Simulation summary

B5P2BiSb2 in R3m by DFT (PBEsol) => atomic volume 16 Å^3/atom
HfPd8 in I4/mmm, +1% uniaxial strain along [001] by PET-OMat-S (machine-learned potential) => strain-induced change in total energy 0.373 meV/atom, longitudinal stress in uniaxial tension (+) or compression (−) 0.796 GPa
Mg3Au4Ga in P4/mmm by MACE-MPA-0 (machine-learned potential) => G_VRH 13.89 GPa, VRH-averaged elastic modulus E 39.28 GPa, second-order elastic constant C11 85.73 GPa, second-order elastic constant C12 69.59 GPa, second-order elastic constant C13 70.62 GPa, second-order elastic constant C33 88.83 GPa
Fe2PtNi9 in P4/mmm by EAM (force field) => G_VRH 70.75 GPa, VRH-averaged elastic modulus E 187.2 GPa, second-order elastic constant C11 228.1 GPa, second-order elastic constant C12 150.4 GPa, second-order elastic constant C13 154.3 GPa, second-order elastic constant C33 211.7 GPa
Hf3Mn2Pd in P4/mmm, +2% biaxial strain in the (110) plane, other dimensions held by DFT (PBEsol) => calculated band gap 0.0 eV
Pb2HfNbO6 in P4/mmm, P4/mmm order with 33% unlike pairs by CHGNet 0.3.0 (machine-learned potential) => E − E(Fm-3m ordering) 2.396 meV/atom
ZnAl2S2TeSe in P1 by DFT (PBEsol) => lowest photon energy hν with α ≥ 10 μm⁻¹ 3.003 eV, spectral reflectance at 589 nm 24.73 %, refractive index at a wavelength of 589 nm 2.978, extinction coefficient at 589 nm 0.005, refractive index at a wavelength of 193 nm 2.053, extinction coefficient at 193 nm 2.292
ordered SnS0.75Se0.25Te in P3m1 by r²SCAN+rVV10 => enthalpy of formation -0.1 eV atom⁻¹
Ti6C in P-31m by HSE12s => calculated band gap 0.0 eV
LaAgO in P4/nmm by MACE-MPA-0 (machine-learned potential) => G_VRH 26.73 GPa, VRH-averaged elastic modulus E 68.65 GPa, second-order elastic constant C11 98.38 GPa, second-order elastic constant C12 34.21 GPa, second-order elastic constant C13 34.56 GPa, second-order elastic constant C33 76.49 GPa
Fe7Al2 in P-3m1, at 2.5 GPa by OFR2 => density of states within about 0.2 eV of the Fermi energy 0.708 states/eV per atom, spin polarization P close to the Fermi level -19.96 %, maximum local spin moment 2.322 μ_B
RbLi2CrO4 in I-42m, spins alternating (001) planes by r2SCAN meta-GGA => calculated band gap 0.6 eV
ruthenium triiodide (RuI3) in P6_3/mcm, +3% shear strain between [0001] and [1-100] by vdW-DF3-opt2 => density of states within about 0.2 eV of the Fermi energy 0.979 states/eV per atom
Zr2N2Te in P-3m1, +0.75% uniaxial strain along [11-20] by r2SCAN meta-GGA => unit-cell edge length a 3.697 angstrom, unit-cell edge length c 7.079 angstrom, D_calc 6.664 g/cm³, average distance from each atom to its closest neighbor 2.350 angstrom, shortest Zr–neighbor distance in the first coordination shell 2.161 angstrom, maximum first-shell Zr–neighbour separation r_max 2.179 angstrom
SrAl2P2 in P6_3/mmc by r2SCAN meta-GGA => unit-cell edge length a 3.900 angstrom, unit-cell edge length c 17.29 angstrom, D_calc 2.969 g/cm³, average distance from each atom to its closest neighbor 2.570 angstrom
VMo3S7Se in Cm, on the lattice of TaMo3S7Se by optB88-vdW => density of states within about 0.4 eV of the Fermi energy 0.307 states/eV per atom